DFT results

- N_i at the Σ5(210)[001] STGB in L1_2 Al3Sc, with 0.89 solute atoms per square nanometre: LAK + Landauer transport (remark: the same calculation in r2SCAN missed its lab check on pure metals' clean boundaries; may not be converged) segregation-induced change in GB specific resistance 0.050 fΩ m², RA product 1.61 fΩ m², mean electron reflection probability 48.0 %, area-normalized Landauer conductance 0.2987 ×10¹⁵ S/m²
- reaction Mo((CH3)3CN)(NH2)* → Mo((CH3)3CN)* + NH2* on Mo/N-terminated β-Mo2N(001): r2SCAN+rVV10//rev-vdW-DF2 (remark: this method puts whole depositions too far uphill; the program warned about an electronic state) surface reaction energy ΔE, each adsorbate in its own cell 1.25 eV
- isolated Cl⁰–La⁰ atom pair, pair energy minus the sum of the isolated-atom energies, lowest state found: scalar-relativistic Hartree-Fock (remark: not checked against measurements) interaction energy at a separation of 1.2 Å 83.15 eV, interaction energy at a separation of 1.3 Å 56.77 eV, interaction energy at a separation of 1.4 Å 38.29 eV, interaction energy at a separation of 1.5 Å 25.45 eV, interaction energy at a separation of 1.6 Å 16.52 eV, interaction energy at a separation of 1.8 Å 5.522 eV
- gas-phase reaction NCl2 → NCl + Cl: PBE0-D3(BJ) d(N-Cl) to the leaving ligand in the reactant 1.685 Å, cumulative Wiberg-Mayer bond order of the leaving ligand to the remaining fragment 1.19, relaxed force constant of the bond that breaks 298 N/m, Σq_Bader over the atoms of the leaving ligand, reactant state 0.12 e, De to unrelaxed fragments 209 kJ mol⁻¹
- O vacancy holding one H in amorphous In-Ga oxide (In:Ga = 1:1), charge -1, H coordinated by Ga at 1.64 Å and In at 2.09 Å, nearest-neighbour O of H at 2.48 Å: r2SCAN meta-GGA (remark: a learned potential made the glass; this method's wavenumbers just missed their lab check) top harmonic frequency among the H vibrations 1655 cm-1, QTAIM charge of H -0.49 e
- the reaction cyclo[CCCHCHCHCH]* → cyclo[CCCCHCHCH]* + H* on Al-terminated RuAl(100): harmonic transition-state theory on r2SCAN+rVV10//rev-vdW-DF2 (remark: the same calculation in rev-vdW-DF2 missed its lab check on barriers) 200 °C forward rate constant, log10(k/s⁻¹) -1.4, 300 °C forward rate constant, log10(k/s⁻¹) 1.1, 400 °C forward rate constant, log10(k/s⁻¹) 2.8, log₁₀(k_−1/s⁻¹), reverse step, per site with θ = 1 for each reacting adsorbate, T = 300 °C 5.9
- bare (0001) surface of α-Al2O3, surface Al atom (bonded to 3 O, and to C of the adsorbate; 0.4 Å above the adsorbate-free surface's top heavy atom) beside reacted GaEt3 (split into C4H10Ga (on Al and O) and C2H5 (on Al)), adsorbate coverage of 0.73 per nm²: HSE06 ΔSCF on r2SCAN+rVV10 geometries (remark: its lab check passed, but had no case like this; its calibration, in a metal, may not carry over; other products may be lower) Al 2p3/2 binding energy (referenced to the vacuum level of the adsorbate-free surface, calibrated to one measured line) 78.55 eV
- reaction MoH2Cp2(g) + 20 H2O(g) → Mo(s) + 10 CO2(g) + 26 H2(g): r2SCAN+rVV10//rev-vdW-DF2 (remark: this method missed its lab check, putting depositions too far uphill) electronic energy change of the reaction, ΔE 10.07 eV, Gibbs reaction energy at 200 °C, all gases at 1 bar each -1.89 eV, Gibbs reaction energy at 300 °C, all gases at 1 bar each -3.47 eV, Gibbs reaction energy at 400 °C, all gases at 1 bar each -5.13 eV
- reaction SiHCl2* → SiCl2* + H* on Si-terminated ZrSi2(021) (axes c < a < b): optB88-vdW//rev-vdW-DF2 (remark: not checked against measurements) surface reaction energy ΔE, each adsorbate in its own cell -0.30 eV
- amorphous phase of InGaZnO4 (270 K/ps quench), O atom (bonded to 1 Ga and 2 Zn; 2.50 Å from the defect) at interstitial H (charge +1; as a hydroxyl; nearest metals Zn at 2.6 Å, In at 2.6 Å, In at 2.7 Å, Ga at 3.4 Å and Ga at 3.4 Å): r2SCAN meta-GGA (remark: not checked against measurements; a learned potential made the glass; without the cell's charged background, about 0.2 eV higher per unit of positive charge; with the core hole its sign may differ) initial-state O 1s core-level binding energy shift relative to the O average in the defect-free film -0.04 eV, ΔEB(O 1s, initial state) with respect to the same site in the defect-free cell 0.46 eV
- (110) silicon with HfO2 over an interlayer of SiO2, O atom (bonded to 1 H at 0.97 Å and 2 Hf at 2.08 to 2.10 Å; bonded to the added H; 1.6 Å into the amorphous HfO2 from the SiO2/HfO2 interface nearest the channel's lower face) at interstitial H (charge +1; 1.0 Å into the amorphous HfO2 from the SiO2/HfO2 interface nearest the channel's lower face) in a stack: PBEsol ΔSCF on HSE06 geometries (remark: atoms' shifts narrowly missed their lab check; one small model of the interface) O 1s binding energy shift with respect to the same atom without the defect 2.44 eV, O 1s initial-state shift referenced to the same atom without the defect 1.64 eV, final-state component of the O 1s CLS vs. the same atom in the defect-free cell 0.80 eV
- amorphous In-Ga-Zn-O (In:Ga:Zn = 10:1:1), O atom (bonded to 3 In and 1 Zn; 2.82 Å from the defect) at an O vacancy holding one H (charge +1; as H on metal; the missing O was bonded to 3 In; nearest metals In at 2.1 Å, In at 2.3 Å, In at 2.4 Å, In at 2.9 Å and Zn at 3.2 Å): r2SCAN meta-GGA (remark: such values missed their lab check; a learned potential made the glass) ¹⁷O quadrupolar coupling constant C_Q -2.14 MHz, η (EFG) 0.04